Relaxed structures from a DFT study of Al at the coincidence interface of W(001) with TiN(001)

They can include metastable forms and reference structures, such as a clean host or a free molecule. Learned potentials proposed many of the starting structures, and made any amorphous part.

A periodic cell (AlN36Ti36W70), relaxed in r2SCAN with the first 26 atoms held:
143
Lattice="6.3378 6.3378 0 -6.3378 6.3378 0 -0.3245 -0.1591 23.2528" pbc="T T T"
N -2.118 2.062 18.87
N -2.119 6.201 18.91
Ti 0.068 2.067 19.05
Ti -2.116 4.141 18.964
Ti 2.026 4.206 18.97
Ti -4.272 6.193 19.004
Ti 0.036 6.19 19.003
Ti 2.041 8.398 19.037
Ti 0.068 10.536 18.996
N -4.201 4.13 19.093
N -0.037 4.132 19.072
Ti 4.22 6.175 19.131
N -6.37 6.317 19.1
N 2.133 6.314 19.102
N -4.193 8.297 19.132
N -0.04 8.288 19.119
Ti -2.117 8.389 19.137
N -2.12 10.441 19.359
W -0.519 0.673 21.23
W -3.765 3.986 21.232
W -0.496 3.985 21.228
W 2.596 7.008 21.234
W -3.68 7.329 21.275
W -0.574 7.338 21.261
W 2.849 3.907 21.353
W -0.785 10.265 21.368
W -0.215 0.992 1.127
W -3.378 4.154 1.12
W -0.229 4.152 1.118
W -3.398 7.305 1.138
W -0.208 7.306 1.137
W 2.946 7.332 1.129
W 2.936 4.156 1.153
W -0.205 10.496 1.152
W -1.802 2.579 2.682
W 1.361 2.573 2.702
W -4.968 5.744 2.706
W -1.802 5.738 2.682
W 1.366 5.745 2.697
W 4.536 5.753 2.72
W -1.802 8.911 2.734
W 1.375 8.914 2.703
W -0.216 0.999 4.283
W -3.383 4.17 4.287
W -0.214 4.168 4.286
W 2.953 4.17 4.295
W -3.386 7.335 4.292
W -0.213 7.339 4.295
W 2.953 7.342 4.29
W -0.215 10.509 4.29
W -1.798 5.765 5.839
W -1.797 2.592 5.859
W 1.374 2.59 5.869
W -4.972 5.764 5.884
W 1.373 5.767 5.85
W 4.536 5.764 5.891
W -1.799 8.934 5.887
W 1.366 8.935 5.875
W -0.21 1.013 7.44
W -3.376 4.187 7.439
W -0.2 4.184 7.443
W 2.957 4.184 7.444
W -0.223 10.531 7.432
W -3.385 7.351 7.456
W -0.209 7.369 7.461
W 2.953 7.355 7.456
W -1.77 2.62 9.022
W -1.776 5.763 8.97
W 1.384 5.754 9.013
W 1.353 2.609 9.069
W -4.973 5.768 9.077
W 4.529 5.8 9.092
W -1.821 8.97 9.054
W 1.371 8.991 9.053
Al -0.227 7.219 10.439
W -3.395 7.232 10.546
W -0.218 10.538 10.519
W -0.253 1.201 10.555
W -3.041 4.234 10.562
W 2.818 4.206 10.553
W 2.852 7.467 10.555
N -2.185 4.125 12.525
N -0.047 1.95 12.571
Ti -0.024 4.139 12.609
N 2.139 4.115 12.609
N -0.025 6.243 12.638
Ti -2.106 2.041 12.675
Ti -2.072 6.208 12.697
Ti 2.039 6.159 12.726
N -4.195 6.29 12.673
N 2.129 8.248 12.652
Ti -4.313 8.401 12.698
N -0.026 10.428 12.669
Ti -6.314 6.153 12.793
N 4.243 6.185 12.84
N -2.108 8.332 12.805
Ti -0.004 8.345 12.826
Ti -2.069 10.428 12.8
Ti 2.013 10.38 12.777
Ti -0.015 1.999 14.736
Ti -2.139 4.118 14.715
N -0.014 4.111 14.708
N -2.116 2.012 14.78
N -4.234 4.111 14.814
Ti 2.114 4.113 14.803
N -6.344 6.233 14.845
N -2.12 6.216 14.787
Ti -0.015 6.225 14.793
N 2.097 6.219 14.831
Ti -4.197 6.251 14.776
Ti 4.194 6.26 14.791
N -4.247 8.346 14.825
Ti -2.161 8.311 14.806
Ti 2.138 8.309 14.785
N -0.013 8.332 14.857
N -2.125 10.448 14.874
Ti -0.019 10.446 14.85
N 0.004 2.015 16.909
Ti -4.218 4.112 16.906
N -2.118 4.125 16.874
Ti -0.023 4.108 16.875
N 2.103 4.123 16.918
N -4.234 6.241 16.915
N -0.005 6.231 16.917
Ti -2.12 6.283 16.948
N 2.097 8.348 16.925
N -0.011 10.462 16.949
Ti -2.11 1.979 16.962
N 4.221 6.218 16.976
Ti -6.372 6.272 16.96
Ti 2.133 6.261 16.965
Ti -4.205 8.35 16.985
Ti -0.042 8.337 16.964
N -2.121 8.365 16.982
Ti -2.124 10.451 17.026
W -2.129 2.394 22.722
W -2.126 5.574 22.723
W 1.027 5.561 22.748
W 1.022 2.403 22.763
W -5.286 5.562 22.754
W 4.205 5.599 22.839
W 1.055 8.743 22.765
W -2.129 8.712 22.903

A periodic cell (AlN36Ti36W70), relaxed in r2SCAN with the first 26 atoms held:
143
Lattice="6.3378 6.3378 0 -6.3378 6.3378 0 -0.3245 -0.1591 23.2528" pbc="T T T"
N -2.118 2.062 18.87
N -2.119 6.201 18.91
Ti 0.068 2.067 19.05
Ti -2.116 4.141 18.964
Ti 2.026 4.206 18.97
Ti -4.272 6.193 19.004
Ti 0.036 6.19 19.003
Ti 2.041 8.398 19.037
Ti 0.068 10.536 18.996
N -4.201 4.13 19.093
N -0.037 4.132 19.072
Ti 4.22 6.175 19.131
N -6.37 6.317 19.1
N 2.133 6.314 19.102
N -4.193 8.297 19.132
N -0.04 8.288 19.119
Ti -2.117 8.389 19.137
N -2.12 10.441 19.359
W -0.519 0.673 21.23
W -3.765 3.986 21.232
W -0.496 3.985 21.228
W 2.596 7.008 21.234
W -3.68 7.329 21.275
W -0.574 7.338 21.261
W 2.849 3.907 21.353
W -0.785 10.265 21.368
W -0.221 0.982 1.127
W -3.383 4.141 1.12
W -0.235 4.141 1.117
W -3.402 7.293 1.138
W -0.213 7.295 1.137
W 2.94 7.321 1.131
W 2.93 4.145 1.152
W -0.211 10.484 1.155
W -1.809 2.562 2.68
W 1.354 2.557 2.709
W -4.976 5.728 2.705
W -1.809 5.722 2.686
W 1.358 5.728 2.699
W 4.527 5.736 2.725
W -1.811 8.893 2.736
W 1.366 8.897 2.704
W -0.225 0.977 4.279
W -3.394 4.147 4.284
W -0.223 4.144 4.276
W 2.944 4.145 4.289
W -3.397 7.313 4.286
W -0.224 7.315 4.289
W 2.943 7.317 4.298
W -0.226 10.484 4.297
W -1.808 2.56 5.849
W -1.805 5.731 5.849
W 1.372 2.553 5.892
W -4.985 5.724 5.879
W 1.366 5.735 5.861
W 4.525 5.734 5.897
W -1.803 8.904 5.896
W 1.357 8.901 5.883
W -0.237 0.969 7.425
W -3.398 4.139 7.44
W -0.23 4.172 7.406
W 2.954 4.163 7.436
W -3.372 7.287 7.433
W -0.21 7.327 7.444
W -0.235 10.489 7.448
W 2.937 7.325 7.479
W -1.764 2.583 8.998
Al 1.369 2.56 8.969
W -1.774 5.708 8.976
W 1.356 5.704 9.053
W -4.985 5.759 9.068
W 4.513 5.754 9.123
W -1.861 8.884 9.087
W 1.331 8.941 9.08
W -0.245 10.514 10.541
W -0.259 1.159 10.559
W 2.855 4.136 10.561
W -3.055 4.178 10.552
W -0.278 7.085 10.559
W -3.399 7.176 10.574
W 2.871 7.482 10.566
N -2.187 4.126 12.529
N -0.027 1.977 12.554
Ti -0.037 4.133 12.613
N 2.128 4.114 12.6
N -0.04 6.288 12.558
Ti -2.09 2.039 12.668
Ti -2.097 6.202 12.694
Ti 2.047 6.171 12.682
N -4.194 6.312 12.678
N 2.151 8.281 12.672
Ti -4.298 8.41 12.717
N -0.022 10.466 12.691
Ti -4.315 4.114 12.783
Ti -6.338 6.178 12.779
N -2.105 8.378 12.832
Ti 0.023 8.418 12.783
Ti -2.077 10.47 12.797
N 4.239 6.192 12.881
Ti -0.018 2.012 14.743
Ti -2.137 4.128 14.722
N -0.014 4.128 14.696
Ti -0.016 6.244 14.744
N -2.118 2.028 14.783
N -4.233 4.127 14.814
Ti 2.109 4.133 14.808
N -2.118 6.23 14.794
N 2.091 6.234 14.822
Ti -4.194 6.271 14.788
Ti 4.186 6.274 14.807
Ti -2.15 8.319 14.798
N -0.007 8.348 14.846
Ti 2.143 8.315 14.776
N -4.244 8.362 14.829
N -6.344 6.25 14.851
N -2.126 10.463 14.886
Ti -0.02 10.468 14.858
N 0.004 2.024 16.911
Ti -4.219 4.118 16.904
N -2.118 4.131 16.875
Ti -0.024 4.118 16.863
N 2.103 4.131 16.918
N -4.233 6.247 16.916
N -0.005 6.242 16.897
Ti -2.114 6.291 16.95
N 2.096 8.354 16.922
N -0.011 10.468 16.949
Ti -2.11 1.986 16.966
N 4.219 6.225 16.98
Ti -6.372 6.279 16.967
Ti 2.128 6.268 16.973
Ti -0.043 8.344 16.976
Ti -4.204 8.356 16.982
N -2.119 8.374 16.984
Ti -2.124 10.456 17.023
W -2.132 2.388 22.72
W -2.13 5.567 22.726
W 1.024 5.555 22.748
W 1.019 2.397 22.767
W -5.29 5.553 22.753
W 4.201 5.593 22.841
W 1.054 8.737 22.765
W -2.132 8.707 22.903

A slab (AlN36Ti36W70), relaxed in r2SCAN with the first 26 atoms held:
143
Lattice="6.3378 6.3378 0 -6.3378 6.3378 0 0 0 34.14" pbc="T T F"
N 4.22 8.4 12.74
Ti -2.116 4.141 12.835
Ti 2.026 4.206 12.84
N -2.119 6.201 12.781
Ti 0.068 2.067 12.921
N -0.037 4.132 12.942
Ti -4.272 6.193 12.874
Ti 0.036 6.19 12.873
Ti 2.041 8.398 12.907
Ti 0.068 10.536 12.866
Ti 4.22 6.175 13.001
N 2.133 6.314 12.973
N 6.306 6.317 12.971
N -4.193 8.297 13.003
N -0.04 8.288 12.989
Ti -2.117 8.389 13.007
N 2.137 10.468 12.963
N -2.12 10.441 13.229
W -0.519 0.673 15.1
W -3.765 3.986 15.102
W -0.496 3.985 15.098
W 2.596 7.008 15.104
W -3.68 7.329 15.145
W -0.574 7.338 15.132
W 2.849 3.907 15.223
W -0.785 10.265 15.238
N -0.005 2.022 6.499
N -2.118 4.133 6.495
N 2.116 4.131 6.528
N -4.227 6.25 6.506
N 4.221 6.247 6.5
N -0.008 6.251 6.504
N -2.117 8.359 6.508
N 2.11 8.36 6.502
N -0.012 10.47 6.529
Ti 4.221 8.359 6.644
Ti -0.005 4.133 6.667
Ti -2.117 6.247 6.652
Ti 2.112 6.247 6.677
Ti -4.226 8.358 6.68
Ti -0.008 8.359 6.68
Ti -2.117 10.472 6.69
Ti 2.109 10.471 6.669
Ti -0.008 12.585 6.679
N -2.118 6.248 8.644
N 4.221 8.358 8.639
Ti 0.003 2.02 8.665
Ti -2.118 4.136 8.656
N -0.005 4.131 8.655
Ti 2.106 4.138 8.712
Ti -4.238 6.243 8.677
Ti 0.004 6.243 8.674
N 2.113 6.249 8.68
Ti 4.221 6.244 8.659
N -4.226 8.361 8.685
Ti -2.117 8.36 8.667
N -0.008 8.361 8.684
Ti 2.101 8.359 8.668
N -2.117 10.472 8.699
Ti -0.001 10.475 8.714
N 2.108 10.47 8.658
N -0.009 12.586 8.683
Ti -0.018 4.122 10.747
N 0.007 2.025 10.804
N -2.118 4.133 10.767
N 2.115 4.134 10.808
N -4.233 6.246 10.793
N -0.003 6.247 10.791
N 4.22 6.231 10.835
Ti -2.118 6.289 10.802
Ti 2.136 6.278 10.796
Ti -4.197 8.349 10.82
Ti -0.041 8.348 10.816
Ti 4.224 8.325 10.817
N -2.118 8.374 10.847
N 2.097 8.362 10.803
Ti -2.115 10.461 10.843
N -0.012 10.471 10.82
Ti 2.116 10.461 10.755
Ti -0.034 12.615 10.8
W -2.131 2.387 16.593
W 1.019 2.397 16.637
W -5.286 5.555 16.621
W -2.128 5.566 16.599
W 1.024 5.553 16.62
W 1.055 8.736 16.639
W 4.203 5.592 16.712
W -2.132 8.706 16.778
W -3.707 3.977 18.245
W -0.558 3.978 18.249
W -0.544 0.818 18.254
W 2.606 3.983 18.276
W -3.725 7.13 18.27
W -0.536 7.131 18.259
W 2.616 7.156 18.259
W -0.534 10.32 18.287
W -2.133 2.397 19.811
W 1.029 2.391 19.831
W -5.299 5.561 19.825
W -2.133 5.555 19.819
W 1.036 5.564 19.832
W 4.206 5.57 19.847
W 1.044 8.731 19.832
W -2.131 8.73 19.863
W -0.55 0.81 21.41
W -3.717 3.977 21.409
W -0.548 3.979 21.427
W 2.622 3.978 21.416
W -3.717 7.146 21.436
W -0.546 7.146 21.411
W 2.621 7.149 21.422
W -0.546 10.317 21.429
W -2.131 2.395 22.986
W 1.035 2.395 22.998
W -5.298 5.566 22.989
W -2.13 5.562 22.996
W 1.03 5.558 23.006
W 4.2 5.561 23.009
W -2.138 8.726 23.015
W 1.035 8.727 23.003
W -0.55 0.822 24.56
W -3.705 3.978 24.56
W -0.539 3.988 24.613
W 2.596 3.97 24.553
W -0.555 7.121 24.551
W 2.615 7.143 24.596
W -3.7 7.163 24.621
W -0.548 10.316 24.575
W -2.118 2.41 26.148
W -5.284 5.581 26.119
W 1.031 2.418 26.178
W 4.168 5.531 26.184
W -2.108 5.559 26.179
W 1.031 5.559 26.231
W 1.004 8.695 26.182
W -2.113 8.751 26.19
W 2.622 3.927 27.566
W 5.664 6.996 27.601
W -0.599 7.151 27.567
W 2.799 7.329 27.627
W 2.47 10.191 27.601
W -0.325 10.537 27.634
Al -3.707 7.16 27.706

A slab (AlN36Ti36W70), relaxed in r2SCAN with the first 26 atoms held:
143
Lattice="6.3378 6.3378 0 -6.3378 6.3378 0 0 0 34.14" pbc="T T F"
N 4.22 8.4 12.74
Ti -2.116 4.141 12.835
Ti 2.026 4.206 12.84
N -2.119 6.201 12.781
Ti 0.068 2.067 12.921
N -0.037 4.132 12.942
Ti -4.272 6.193 12.874
Ti 0.036 6.19 12.873
Ti 2.041 8.398 12.907
Ti 0.068 10.536 12.866
Ti 4.22 6.175 13.001
N 2.133 6.314 12.973
N 6.306 6.317 12.971
N -4.193 8.297 13.003
N -0.04 8.288 12.989
Ti -2.117 8.389 13.007
N 2.137 10.468 12.963
N -2.12 10.441 13.229
W -0.519 0.673 15.1
W -3.765 3.986 15.102
W -0.496 3.985 15.098
W 2.596 7.008 15.104
W -3.68 7.329 15.145
W -0.574 7.338 15.132
W 2.849 3.907 15.223
W -0.785 10.265 15.238
N -0.006 2.019 6.5
N -2.118 4.13 6.495
N 2.115 4.128 6.528
N -4.228 6.247 6.506
N -0.008 6.248 6.504
N 4.22 6.244 6.501
N -2.118 8.356 6.508
N 2.109 8.356 6.502
N -0.013 10.466 6.53
Ti 4.22 8.356 6.644
Ti -0.005 4.129 6.667
Ti -2.119 6.245 6.653
Ti 2.112 6.244 6.678
Ti -4.228 8.355 6.68
Ti -0.008 8.356 6.681
Ti -2.118 10.468 6.691
Ti 2.108 10.469 6.669
Ti -0.009 12.582 6.679
N -2.118 6.246 8.645
N 4.22 8.355 8.639
Ti 0.002 2.017 8.665
Ti -2.118 4.133 8.656
N -0.006 4.129 8.655
Ti 2.105 4.136 8.713
Ti -4.238 6.241 8.677
Ti 0.003 6.241 8.674
N 2.113 6.247 8.68
Ti 4.22 6.242 8.66
N -4.227 8.359 8.685
Ti -2.118 8.358 8.668
N -0.009 8.359 8.684
Ti 2.101 8.357 8.668
N -2.117 10.469 8.699
Ti -0.002 10.473 8.714
N 2.108 10.468 8.659
N -0.01 12.584 8.683
Ti -0.018 4.121 10.746
N 0.006 2.023 10.804
N -2.119 4.132 10.767
N 2.114 4.132 10.808
N -4.233 6.245 10.794
N -0.003 6.245 10.79
N 4.22 6.23 10.835
Ti -2.118 6.288 10.802
Ti 2.136 6.276 10.796
Ti -4.198 8.348 10.82
Ti -0.041 8.346 10.816
Ti 4.224 8.324 10.817
N -2.118 8.373 10.847
N 2.097 8.361 10.803
Ti -2.116 10.459 10.844
N -0.012 10.47 10.82
Ti 2.116 10.46 10.755
Ti -0.034 12.614 10.801
W -2.13 2.384 16.594
W 1.018 2.395 16.637
W -5.288 5.553 16.625
W -2.129 5.563 16.597
W 1.024 5.552 16.619
W 1.055 8.734 16.635
W 4.202 5.591 16.712
W -2.131 8.705 16.778
W -3.707 3.976 18.244
W -0.558 3.975 18.249
W -0.542 0.815 18.252
W 2.606 3.978 18.275
W -3.726 7.128 18.268
W -0.537 7.129 18.262
W 2.617 7.154 18.261
W -0.534 10.318 18.285
W -2.134 2.394 19.813
W 1.032 2.388 19.833
W -5.298 5.559 19.832
W -2.133 5.553 19.815
W 1.034 5.56 19.829
W 4.207 5.565 19.849
W 1.042 8.729 19.826
W -2.132 8.725 19.863
W -0.548 0.806 21.408
W -3.718 3.976 21.409
W -0.549 3.973 21.428
W 2.621 3.975 21.416
W -3.719 7.142 21.425
W -0.549 7.143 21.413
W 2.621 7.144 21.434
W -0.547 10.312 21.427
W -2.131 2.39 22.996
W 1.03 2.396 23.008
W -5.304 5.563 23.006
W -2.132 5.558 22.986
W 1.035 5.557 22.997
W 4.198 5.565 23.011
W -2.137 8.729 23.015
W 1.04 8.724 22.988
W -0.556 0.831 24.551
W -3.707 3.974 24.56
W -0.54 3.965 24.615
W 2.595 3.983 24.553
W -3.722 7.147 24.595
W -0.55 7.132 24.561
W 2.636 7.127 24.622
W -0.549 10.312 24.574
W 1.051 8.711 26.118
W -2.11 2.394 26.178
W 1.03 2.394 26.232
W -2.119 5.542 26.152
W 1.03 5.536 26.179
W 4.225 5.54 26.191
W -5.335 5.595 26.183
W -2.171 8.759 26.185
W -0.602 0.804 27.568
W 2.622 4.03 27.567
W -3.87 4.1 27.601
W -3.543 6.963 27.627
W -0.674 7.294 27.601
W -0.327 10.09 27.639
Al 2.628 7.133 27.708

A slab (AlN36Ti36W71), relaxed in r2SCAN with the first 26 atoms held:
144
Lattice="6.3378 6.3378 0 -6.3378 6.3378 0 0 0 34.14" pbc="T T F"
N 4.22 8.4 12.74
Ti -2.116 4.141 12.835
Ti 2.026 4.206 12.84
N -2.119 6.201 12.781
Ti 0.068 2.067 12.921
N -0.037 4.132 12.942
Ti -4.272 6.193 12.874
Ti 0.036 6.19 12.873
Ti 2.041 8.398 12.907
Ti 0.068 10.536 12.866
Ti 4.22 6.175 13.001
N 2.133 6.314 12.973
N 6.306 6.317 12.971
N -4.193 8.297 13.003
N -0.04 8.288 12.989
Ti -2.117 8.389 13.007
N 2.137 10.468 12.963
N -2.12 10.441 13.229
W -0.519 0.673 15.1
W -3.765 3.986 15.102
W -0.496 3.985 15.098
W 2.596 7.008 15.104
W -3.68 7.329 15.145
W -0.574 7.338 15.132
W 2.849 3.907 15.223
W -0.785 10.265 15.238
N -0.006 2.02 6.5
N -2.118 4.131 6.495
N 2.116 4.129 6.528
N -4.227 6.248 6.506
N -0.008 6.249 6.504
N 4.22 6.245 6.5
N -2.118 8.357 6.508
N 2.109 8.357 6.502
N -0.012 10.467 6.529
Ti 4.22 8.357 6.645
Ti -0.005 4.13 6.667
Ti -2.119 6.245 6.652
Ti 2.112 6.245 6.678
Ti -4.226 8.357 6.68
Ti -0.009 8.357 6.681
Ti -2.117 10.471 6.69
Ti 2.108 10.469 6.669
Ti -0.008 12.584 6.679
N -2.118 6.247 8.644
N 4.22 8.356 8.639
Ti 0.002 2.018 8.665
Ti -2.118 4.134 8.656
N -0.006 4.13 8.655
Ti 2.105 4.137 8.713
Ti -4.238 6.241 8.677
Ti 0.003 6.241 8.674
N 2.113 6.248 8.68
Ti 4.221 6.242 8.659
N -4.227 8.36 8.685
Ti -2.117 8.359 8.667
N -0.009 8.36 8.685
Ti 2.1 8.358 8.668
N -2.117 10.47 8.699
Ti -0.002 10.474 8.714
N 2.108 10.469 8.659
N -0.009 12.585 8.683
Ti -0.018 4.122 10.746
N 0.007 2.024 10.804
N -2.119 4.133 10.767
N 2.114 4.133 10.808
N -4.233 6.246 10.794
N -0.003 6.246 10.79
N 4.22 6.23 10.835
Ti -2.118 6.289 10.802
Ti 2.135 6.277 10.795
Ti -4.197 8.348 10.82
Ti -0.041 8.347 10.816
Ti 4.224 8.325 10.817
N -2.118 8.374 10.847
N 2.097 8.361 10.803
Ti -2.115 10.46 10.844
N -0.012 10.47 10.819
Ti 2.116 10.46 10.755
Ti -0.033 12.615 10.8
W -2.131 2.385 16.591
W 1.019 2.394 16.636
W -5.288 5.551 16.622
W -2.129 5.564 16.599
W 1.023 5.551 16.618
W 1.055 8.734 16.637
W 4.202 5.591 16.711
W -2.131 8.705 16.777
W -3.707 3.976 18.246
W -0.559 3.974 18.247
W -0.544 0.815 18.256
W 2.607 3.979 18.276
W -3.725 7.127 18.264
W -0.538 7.128 18.26
W 2.616 7.154 18.259
W -0.534 10.317 18.283
W -2.133 2.393 19.808
W 1.029 2.388 19.83
W -5.299 5.558 19.83
W -2.133 5.551 19.818
W 1.034 5.559 19.829
W 4.206 5.566 19.846
W 1.043 8.727 19.83
W -2.131 8.726 19.864
W -0.549 0.805 21.417
W -3.717 3.972 21.415
W -0.549 3.973 21.426
W 2.62 3.973 21.417
W -3.716 7.143 21.416
W -0.547 7.141 21.412
W 2.621 7.145 21.425
W -0.547 10.313 21.426
W -2.132 2.389 22.989
W 1.033 2.39 23.004
W -5.301 5.558 23.005
W -2.131 5.555 23.001
W 1.032 5.554 23.003
W 4.203 5.556 23.01
W -2.133 8.726 23.02
W 1.035 8.724 23.005
W -0.553 0.803 24.577
W -3.718 3.968 24.577
W -0.543 3.978 24.605
W 2.613 3.96 24.556
W -0.561 7.133 24.555
W 2.621 7.142 24.585
W -3.702 7.156 24.555
W -0.549 10.31 24.588
W -2.117 2.405 26.145
W 1.061 2.373 26.195
W 4.179 5.515 26.187
W -5.271 5.589 26.178
W -2.147 5.582 26.193
W 1.049 5.569 26.181
W -2.131 8.729 26.245
W 0.995 8.701 26.184
W 2.525 3.963 27.585
W -0.557 7.05 27.583
W -3.675 7.178 27.585
Al -0.543 3.978 27.715
W 5.598 6.976 27.652
W 2.815 7.34 27.658
W 2.453 10.122 27.652
W -0.347 10.507 27.664

A slab (AlN36Ti36W71), relaxed in r2SCAN with the first 26 atoms held:
144
Lattice="6.3378 6.3378 0 -6.3378 6.3378 0 0 0 34.14" pbc="T T F"
N 4.22 8.4 12.74
Ti -2.116 4.141 12.835
Ti 2.026 4.206 12.84
N -2.119 6.201 12.781
Ti 0.068 2.067 12.921
N -0.037 4.132 12.942
Ti -4.272 6.193 12.874
Ti 0.036 6.19 12.873
Ti 2.041 8.398 12.907
Ti 0.068 10.536 12.866
Ti 4.22 6.175 13.001
N 2.133 6.314 12.973
N 6.306 6.317 12.971
N -4.193 8.297 13.003
N -0.04 8.288 12.989
Ti -2.117 8.389 13.007
N 2.137 10.468 12.963
N -2.12 10.441 13.229
W -0.519 0.673 15.1
W -3.765 3.986 15.102
W -0.496 3.985 15.098
W 2.596 7.008 15.104
W -3.68 7.329 15.145
W -0.574 7.338 15.132
W 2.849 3.907 15.223
W -0.785 10.265 15.238
Al 2.086 8.351 4.651
N -0.006 2.017 6.5
N -2.101 4.145 6.526
N 2.115 4.125 6.532
N -4.228 6.245 6.507
N -0.024 6.23 6.54
N 4.236 6.225 6.534
N -2.118 8.355 6.507
Ti 2.118 6.18 6.626
Ti -0.066 8.361 6.623
N 2.107 8.355 6.559
Ti 4.281 8.352 6.595
N -0.03 10.481 6.565
Ti 2.106 10.527 6.616
Ti -0.012 4.133 6.672
Ti -2.113 6.238 6.657
Ti -4.227 8.351 6.683
Ti -2.111 10.471 6.694
Ti -0.015 12.575 6.685
N -2.117 6.244 8.648
Ti 2.105 8.354 8.589
N 4.223 8.355 8.624
N 2.107 10.467 8.644
Ti 0.011 2.015 8.671
Ti -2.128 4.122 8.66
N -0.007 4.132 8.659
Ti 2.104 4.129 8.719
Ti -4.24 6.246 8.684
N 2.112 6.245 8.665
Ti 4.212 6.248 8.669
Ti 0.016 6.253 8.68
N -4.228 8.359 8.689
Ti -2.129 8.357 8.674
N -0.007 8.358 8.666
N -2.116 10.47 8.701
Ti 0.008 10.462 8.72
N -0.011 12.58 8.688
Ti -0.019 4.12 10.749
N 0.002 2.022 10.804
N -2.12 4.132 10.77
N 2.116 4.134 10.806
N -4.232 6.24 10.793
N -0.002 6.246 10.793
N 4.219 6.23 10.839
Ti -2.114 6.287 10.803
Ti 2.136 6.282 10.811
Ti -4.197 8.344 10.806
Ti -0.036 8.347 10.835
Ti 4.219 8.324 10.823
N -2.112 8.372 10.844
N 2.095 8.359 10.793
Ti -2.114 10.458 10.843
N -0.012 10.468 10.822
Ti 2.114 10.455 10.772
Ti -0.036 12.613 10.802
W -2.131 2.385 16.594
W 1.019 2.395 16.637
W -5.287 5.553 16.624
W -2.129 5.564 16.6
W 1.024 5.552 16.622
W 1.054 8.735 16.638
W 4.203 5.59 16.712
W -2.131 8.705 16.778
W -3.707 3.976 18.247
W -0.558 3.975 18.248
W -0.543 0.816 18.258
W 2.606 3.98 18.278
W -3.725 7.128 18.267
W -0.537 7.129 18.262
W 2.616 7.155 18.261
W -0.534 10.318 18.284
W -2.133 2.394 19.812
W 1.03 2.389 19.831
W -5.299 5.559 19.831
W -2.133 5.553 19.82
W 1.035 5.561 19.834
W 4.206 5.567 19.848
W 1.043 8.728 19.832
W -2.131 8.727 19.865
W -0.549 0.807 21.416
W -3.717 3.973 21.414
W -0.548 3.975 21.422
W 2.621 3.975 21.418
W -3.716 7.144 21.42
W -0.547 7.142 21.412
W 2.621 7.146 21.426
W -0.547 10.314 21.423
W -2.131 2.392 22.988
W 1.031 2.394 22.999
W -5.299 5.561 23
W -2.128 5.554 22.998
W 1.031 5.555 23.007
W 4.202 5.559 23.008
W -2.134 8.726 23.014
W 1.037 8.724 23.002
W -0.553 0.818 24.573
W -3.705 3.97 24.572
W -0.542 3.981 24.614
W 2.6 3.963 24.556
W -0.559 7.121 24.555
W 2.619 7.142 24.598
W -3.698 7.16 24.575
W -0.548 10.311 24.572
W -2.113 2.412 26.148
W -5.271 5.59 26.146
W 1.053 2.393 26.197
W 4.172 5.519 26.169
W -2.13 5.576 26.199
W 1.028 5.551 26.218
W -2.132 8.727 26.214
W 0.996 8.694 26.169
W 2.611 3.945 27.572
W 5.628 6.955 27.63
W -0.572 7.133 27.572
W -3.698 7.164 27.584
W 2.812 7.338 27.645
W 2.431 10.153 27.629
W -0.342 10.52 27.64
